DFT results

| crystal | system | method | remark | ΔE_diss(0 K) [eV] |
|---|---|---|---|---|
| O loss from PtOF⁺ to give PtF⁺ in the gas phase | - | ωB97M-V//ωB97X-D3(BJ) | not checked against measurements; a ground state's spin is unsure | 2.96 |
| AsO₂(OH)⁺ → AsO₂⁺ + OH (gas phase) | - | ωB97M-V//ωB97X-D3(BJ) | not checked against measurements | 2.11 |
| Cl loss from RuCl₂(OH)⁺ to give RuCl(OH)⁺ in the gas phase | - | ωB97M-V//ωB97X-D3(BJ) | not checked against measurements | 2.49 |
| the gas-phase dissociation MoF5(NHMe)⁻ → MoF5⁻ + NHMe | - | ωB97M-V//ωB97X-D3(BJ) | not checked against measurements; far from the other functionals | 2.24 |
| gas-phase dissociation AlMe2(NEtMe)⁺ → AlMe(NEtMe) + CH3⁺ | - | ωB97M-V//ωB97X-D3(BJ) | not checked against measurements | 5.85 |
| gas-phase dissociation Sn(NHMe)(NEtMe)⁺ → Sn(NHMe) + NEtMe⁺ (rearranged) | - | ωB97M-V//ωB97X-D3(BJ) | not checked against measurements | 0.64 |
| gas-phase dissociation B(allyl)Cl2⁺ → BCl2 + allyl⁺ | - | ωB97M-V//ωB97X-D3(BJ) | not checked against measurements | 2.61 |
| F loss from Si(GeH₃)F₃⁺ to give Si(GeH₃)F₂⁺ in the gas phase | - | ωB97M-V//ωB97X-D3(BJ) | not checked against measurements | 3.69 |
| the gas-phase dissociation TaCl2Br3⁻ → TaCl2Br2 + Br⁻ | - | ωB97M-V//ωB97X-D3(BJ) | not checked against measurements | 2.34 |
| Bi(SH)₃⁺ → SH⁺ + Bi(SH)₂ (gas phase) | - | ωB97M-V//ωB97X-D3(BJ) | not checked against measurements | 4.10 |
| gas-phase dissociation CoCp(CO)(NH3)⁻ (in loosely held pieces) → Co(CO)(NH3) + Cp⁻ | - | ωB97M-V//ωB97X-D3(BJ) | not checked against measurements; the double hybrid and the other functionals disagree; spin-contaminated | 1.60 |
| the gas-phase dissociation IrOF2⁻ → IrOF⁻ + F | - | ωB97M-V//ωB97X-D3(BJ) | not checked against measurements | 3.76 |
| gas-phase dissociation Ti(C5Me5)(OMe)2⁻ → Ti(OMe)2⁻ + C5Me5 | - | ωB97M-V//ωB97X-D3(BJ) | not checked against measurements; a ground state's spin is unsure; more diffuse functions might bind the anion more; the ion is at best metastable | 3.26 |
| the gas-phase dissociation Zr(OMe)4(NH3)⁺ → Zr(OMe)4⁺ + NH3 | - | ωB97M-V//ωB97X-D3(BJ) | not checked against measurements | 1.43 |
| the gas-phase dissociation SnMe(CF3)⁺ → SnMe⁺ + CF3 | - | ωB97M-V//ωB97X-D3(BJ) | not checked against measurements | 0.70 |
| gas-phase reaction RuO₂H₂⁻ → RuO₂H + H⁻ | - | ωB97M-V//ωB97X-D3(BJ) | not checked against measurements | 4.36 |
| Br loss from ZnBr₂⁺ to give ZnBr⁺ in the gas phase | - | ωB97M-V//ωB97X-D3(BJ) | not checked against measurements | 1.67 |
| gas-phase dissociation [(LiF)2]⁺ → LiF⁺ + LiF | - | ωB97M-V//ωB97X-D3(BJ) | not checked against measurements; unsure, as CCSD(T) disagrees | 3.17 |
| gas-phase fragmentation pathway [NH]⁻ → [H]⁻ + N | - | ωB97M-V//ωB97X-D3(BJ) | not checked against measurements | 3.00 |
| gas-phase dissociation CuCl(C2Me2)⁻ → Cu(C2Me2) + Cl⁻ | C2Me2: 2-butyne | ωB97M-V//ωB97X-D3(BJ) | not checked against measurements | 1.94 |
| dissociation of gaseous PtCl(CO)⁻ into PtCl⁻ and CO | - | ωB97M-V//ωB97X-D3(BJ) | not checked against measurements; unsure, as CCSD(T) disagrees | 3.73 |
| gas-phase dissociation SiH2F(NsBu2)⁺ → SiHF(NsBu2)⁺ + H | - | ωB97M-V//ωB97X-D3(BJ) | not checked against measurements | 2.08 |
| dissociation of rearranged CrO₂H₂⁺ into CrO₂H and H⁺ in the gas phase | - | ωB97M-V//ωB97X-D3(BJ) | not checked against measurements; unsure, as CCSD(T) disagrees; the double hybrid and the other functionals disagree | 7.80 |
| the gas-phase dissociation TaF2(NH2)⁺ → TaF2⁺ + NH2 | - | ωB97M-V//ωB97X-D3(BJ) | not checked against measurements | 5.43 |